SevenNet-l3i5+D3(BJ) (machine-learned potential) gives calcium zirconium oxide [P3m1, no. 156] (+2% (0001) biaxial strain, out-of-plane dimension fixed) a lowest ω<sub>opt</sub>(Γ) (< 0 if imaginary) of 153.2 cm^-1.

DFT (LDA) gives Sr<sub>3</sub>HfMn<sub>2</sub>O<sub>9</sub> [P4mm, no. 99] (-2.25% (001) biaxial strain) a total magnetic moment per atom of 0.01 Bohr magnetons per atom.

DFT (PBE) gives Ba<sub>2</sub>Zr<sub>2</sub>Se<sub>3</sub>Te<sub>3</sub> [Amm2, no. 38] a ΔH<sub>f</sub> of -1.45 eV/atom.

DFT (PBE) gives SnSi3Ge4 [P-4m2] (remark: doubtful: the gap is so narrow that the bands may be inverted) a CBM effective mass of 0.14 m_e.